First-principles data

## (111) SrTiO₃/LaAlO₃ perovskite SL, 1 and 1 cation planes in turn, stress-free, space group I-4, pseudocubic axes a ≤ b ≤ c, single domain at 0 K and fixed strain
DFT (PBEsol) results
remark: the same calculation in r2SCAN+rVV10 missed its lab check; its symmetry isn't settled; omits the quantum motion that keeps real SrTiO3 non-polar
finite-field dielectric constant along the stacking direction between ±1 MV/cm: 53.1
polarization induced by 1 MV/cm (normal to the layers, in the stiffer sense): 4.56 μC/cm²
energy density stored at 1 MV/cm (normal to the layers, in the stiffer sense): 1.90 J/cm³
polarization induced by 1 MV/cm (normal to the layers, in the softer sense): 4.66 μC/cm²
energy density stored at 1 MV/cm (normal to the layers, in the softer sense): 2.04 J/cm³

## TiO₂:Ca (rutile, 2 Ca_Ti + 2 V_O in 8 f.u.), lowest arrangement found, stress-free, space group Amm2, the ideal rutile cell's axes a ≤ b, single domain at 0 K and fixed strain
DFT (PBEsol) results
remark: the same calculation in r2SCAN+rVV10 missed its lab check; the rutile cell is probably only metastable; the rutile cell is partly reconstructed; its symmetry isn't settled; undoped rutile TiO2 comes out much too soft
differential permittivity along c averaged over fields from −1 to +1 MV/cm: 29.9
c-axis induced polarization at E = 1 MV/cm: 2.56 μC/cm2
volumetric capacitive energy density at 1 MV cm⁻¹ along c: 1.28 J/cm³

## (001) SrTiO₃/SrZrO₃ perovskite SL, 1 and 1 cation planes in turn, stress-free, space group Pc, pseudocubic axes a ≤ b, single domain at 0 K and fixed strain
DFT (LDA) results
remark: the same calculation in r2SCAN+rVV10 missed its lab check; the cell is polar, so this may be a frozen ferroelectric's response; its symmetry isn't settled; omits the quantum motion that keeps real SrTiO3 non-polar
finite-field dielectric constant along the stacking direction between ±1 MV/cm: 53.6
polarization induced by 1 MV/cm (normal to the layers, in the stiffer sense): 4.60 μC/cm²
energy density stored at 1 MV/cm (normal to the layers, in the stiffer sense): 2.31 J/cm³
polarization induced by 1 MV/cm (normal to the layers, in the softer sense): 4.71 μC/cm²
energy density stored at 1 MV/cm (normal to the layers, in the softer sense): 2.37 J/cm³

## anatase TiO2 with 1 Mg for Ti and 1 O vacancy in 8 formula units, lowest arrangement found, stress-free, space group Cm, the ideal anatase cell's axes a ≤ b, single domain at 0 K and fixed strain
DFT (LDA) results
remark: the same calculation in r2SCAN+rVV10 missed its lab check; the anatase cell is probably only metastable; the cell is polar, so this may be a frozen ferroelectric's response
differential permittivity along b averaged over fields from −1 to +1 MV/cm: 61.7
induced polarization along b at 1 MV/cm (stiffer sense): 4.76 μC/cm2
stored energy density at 1 MV/cm along the b axis for the stiffer field polarity: 2.10 J/cm³
induced polarization along b at 1 MV/cm for the field polarity with the larger response: 5.99 μC/cm2
energy storage density at 1 MV/cm along b, in the softer direction: 2.66 J/cm³

## anatase TiO₂ supercell of 16 formula units with 2 Ga and 1 Mo substituting for Ti, lowest arrangement found, stress-free, space group P-4m2, the ideal anatase cell's axes a ≤ b, single domain at 0 K and fixed strain
DFT (LDA) results
remark: the same calculation in r2SCAN+rVV10 missed its lab check
differential permittivity along b averaged over fields from −1 to +1 MV/cm: 43.1
b-axis polarization induced by an electric field of 1 MV/cm: 3.72 μC/cm2
stored energy density at 1 MV/cm along the b axis: 1.86 J/cm³

## Al-doped rutile TiO₂ with 2 Al replacing Ti and 1 O vacancy per 16 formula units, lowest arrangement found, (101) film clamped to the lattice of IrO2, space group P1, the ideal rutile cell's axes, single domain at 0 K and fixed strain
DFT (PBEsol) results
remark: the same calculation in r2SCAN+rVV10 missed its lab check; the rutile cell can't hold a distortion that may lower it; functionals give different space groups; for one orientation of the dopants; seems to include a switch that may be irreversible; the cell is polar, so this may be a frozen ferroelectric's response; undoped rutile TiO2 comes out much too soft
relative permittivity normal to the film between −1 and +1 MV/cm: 227
induced out-of-plane polarisation at a field of 1 MV/cm, in the stiffer sense: 13.03 μC/cm2
energy density ∫E dP on charging to 1 MV/cm in the stiffer of the two out-of-plane directions: 5.14 J/cm³

## SrSnO₃ (perovskite), (001) film at +1% biaxial strain, space group Pnma, pseudocubic axes a ≤ b, single domain at 0 K and fixed strain
DFT (PBEsol) results
remark: not checked against measurements
relative permittivity normal to the film between −1 and +1 MV/cm: 17.4
induced out-of-plane polarisation at a field of 1 MV/cm: 1.45 μC/cm2
capacitive energy density at 1 MV/cm (E ⊥ film plane): 0.72 J/cm³

## perovskite-type SrHfO₃ in which gallium replaces 1 of the hafnium atoms and fluorine replaces 1 of the oxygen atoms in 8 formula units, lowest arrangement found, stress-free, space group P1, pseudocubic axes a ≤ b ≤ c, single domain at 0 K and fixed strain
DFT (LDA) results
remark: not checked against measurements
differential permittivity along c averaged over fields from −1 to +1 MV/cm: 28.4
c-axis induced polarization at E = 1 MV/cm: 2.43 μC/cm2
volumetric capacitive energy density at 1 MV cm⁻¹ along c: 1.21 J/cm³

## Gd-doped rutile TiO₂ with 2 Gd replacing Ti and 1 O vacancy per 12 formula units, lowest arrangement found, stress-free, space group P1, the ideal rutile cell's axes a ≤ b, single domain at 0 K and fixed strain
DFT (PBEsol) results
remark: the same calculation in r2SCAN+rVV10 missed its lab check; the rutile cell is partly reconstructed; the rutile cell can't hold a distortion that may lower it; seems to include a switch that may be irreversible; the cell is polar, so this may be a frozen ferroelectric's response; undoped rutile TiO2 comes out much too soft
differential permittivity along c averaged over fields from −1 to +1 MV/cm: 144
ΔP_c at 1 MV/cm (E ∥ c, stiffer sense): 4.80 μC/cm2
charged energy density at 1 MV/cm along c, in the less polarisable sense: 2.28 J/cm³
ΔP_c at 1 MV/cm (E ∥ c, softer sense): 20.50 μC/cm2
volumetric energy density stored on charging to 1 MV/cm along c with the softer bias polarity: 8.31 J/cm³

## rutile TiO₂ with 4 Ti replaced by Ga and 4 by Sb in a supercell of 8 formula units, lowest arrangement found, stress-free, space group P-421m, the ideal rutile cell's axes a ≤ b, single domain at 0 K and fixed strain
DFT (PBEsol) results
remark: the same calculation in r2SCAN+rVV10 missed its lab check; the gap is narrow, which makes responses unsure; undoped rutile TiO2 comes out much too soft
differential permittivity along b averaged over fields from −1 to +1 MV/cm: 14.5
b-axis polarization induced by an electric field of 1 MV/cm: 1.19 μC/cm2
stored energy density at 1 MV/cm along the b axis: 0.60 J/cm³

## periodic stack of TiO₂ and SnO₂ (001) layers sharing one rutile lattice, 5 and 1 cation planes in turn, stress-free, space group Cmcm, the ideal rutile cell's axes a ≤ b, single domain at 0 K and fixed strain
DFT (PBEsol) results
remark: the same calculation in r2SCAN+rVV10 missed its lab check; the rutile cell can't hold a distortion that may lower it; undoped rutile TiO2 comes out much too soft
finite-field dielectric constant along the stacking direction between ±1 MV/cm: 215
dielectric polarisation induced along the layer normal by a 1 MV cm⁻¹ field: 18.94 μC/cm2
energy-storage density W at E = 1 MV/cm (E ⊥ layers): 7.32 J/cm³

## TiO₂ (rutile), (111) film at +3% biaxial strain, space group Cc, the ideal rutile cell's axes a ≤ b, single domain at 0 K and fixed strain
DFT (LDA) results
remark: the same calculation in r2SCAN+rVV10 missed its lab check; functionals disagree on how polar it is; the cell is polar, so this may be a frozen ferroelectric's response; undoped rutile TiO2 comes out much too soft
relative permittivity normal to the film between −1 and +1 MV/cm: 221
induced out-of-plane polarisation at a field of 1 MV/cm, in the stiffer sense: 18.49 μC/cm2
energy density ∫E dP on charging to 1 MV/cm in the stiffer of the two out-of-plane directions: 8.93 J/cm³

## rutile TiO2 with 4 Sc for Ti and 2 O vacancies in 8 formula units, lowest arrangement found, stress-free, space group P1, the ideal rutile cell's axes a ≤ b, single domain at 0 K and fixed strain
DFT (PBEsol) results
remark: the same calculation in r2SCAN+rVV10 missed its lab check; the rutile cell is probably only metastable; undoped rutile TiO2 comes out much too soft
large-signal permittivity along a over ±1 MV/cm: 27.2
electric-field-induced polarisation at 1 MV/cm along the stiffer of the ±a directions: 2.31 μC/cm2
energy-storage density W at E = 1 MV/cm (E ∥ a, stiffer sense): 1.15 J/cm³
ΔP_a at E = 1 MV/cm (softer polarity): 2.33 μC/cm2
W_st (1 MV/cm, E ∥ a, softer sense): 1.17 J/cm³

## rutile TiO₂ with 1 Ti replaced by Te in a supercell of 8 formula units, stress-free, space group C2/m, the ideal rutile cell's axes a ≤ b, single domain at 0 K and fixed strain
DFT (LDA) results
remark: the same calculation in r2SCAN+rVV10 missed its lab check; functionals disagree on whether it's polar; the gap is narrow, which makes responses unsure; undoped rutile TiO2 comes out much too soft
differential permittivity along c averaged over fields from −1 to +1 MV/cm: 294
c-axis induced polarization at E = 1 MV/cm: 25.96 μC/cm2
volumetric capacitive energy density at 1 MV cm⁻¹ along c: 12.01 J/cm³

## Ruddlesden-Popper Ca4Hf3O10, stress-free, space group P21/c, the ideal Ruddlesden-Popper cell's axes a ≤ b, single domain at 0 K and fixed strain
DFT (LDA) results
remark: not checked against measurements; the Ruddlesden-Popper cell can't hold tilts that may lower it
differential permittivity along b averaged over fields from −1 to +1 MV/cm: 22.0
b-axis polarization induced by an electric field of 1 MV/cm: 1.86 μC/cm2
stored energy density at 1 MV/cm along the b axis: 0.93 J/cm³

## TiO₂ (rutile), (111) film strained 25% of the way to the lattice of MoO2, space group C2/c, the ideal rutile cell's axes a ≤ b, single domain at 0 K and fixed strain
DFT (LDA) results
remark: the same calculation in r2SCAN+rVV10 missed its lab check; undoped rutile TiO2 comes out much too soft
relative permittivity normal to the film between −1 and +1 MV/cm: 223
induced out-of-plane polarisation at a field of 1 MV/cm: 19.63 μC/cm2
capacitive energy density at 1 MV/cm (E ⊥ film plane): 9.35 J/cm³